{"compound": "CaCuO3", "space_group": "Pm-3m, No. 221", "method": "r2SCAN", "remark": "the magnetic order is undecided", "magnetic moment per atom [μB per atom]": 0.05}
{"compound": "Th2NiC2", "space_group": "I4/mmm, No. 139", "method": "r2SCAN", "average volume per atom [A^3/atom]": 17.5}
{"compound": "TlSn2F7", "space_group": "P312", "method": "HSE06", "calculated direct gap Eg^dir [eV]": 3.62}
{"compound": "NbTeI", "space_group": "R3m", "system": "gap: G0W0, wavelength: 1064, thickness: 500", "method": "an independent-particle absorption spectrum (r²SCAN+rVV10, shifted to G0W0's gap)", "calculated absorption onset relative to the band gap [eV]": 0.04, "difference in optical absorption threshold between polarizations [eV]": 0.00}
{"compound": "SbAsO4", "space_group": "P21/m, No. 11", "method": "r2SCAN", "formation energy from the elements [eV atom⁻¹]": -1.37}
{"compound": "SmTaO4", "space_group": "C2/c, No. 15", "method": "r2SCAN", "static dielectric constant ε0": 19.2}
{"compound": "SrTa2V2O11", "space_group": "Cm, No. 8", "system": "wavelength: 1064", "method": "at 1064 nm, r²SCAN carried to HSE06's gap by Miller's rule", "maximum phase-matched d_eff at 1064 nm [pm/V]": 1.15, "NLO FOM d²/n³ (phase-matched, 1064 nm) [pm²/V²]": 0.17, "powder d_eff (λ = 1064 nm) [pm/V]": 1.69, "largest second-harmonic d coefficient for all-parallel polarisations at a fundamental wavelength of 1064 nm [pm/V]": 3.33}
{"compound": "AcPd", "space_group": "Cmcm, No. 63", "method": "r2SCAN", "ρ_calc [g/cm³]": 9.77, "E_compound − E_competing phases [meV atom⁻¹]": -45, "cohesive energy Ec [eV atom⁻¹]": 4.65, "Fermi-level density of states [per eV per atom]": 0.63}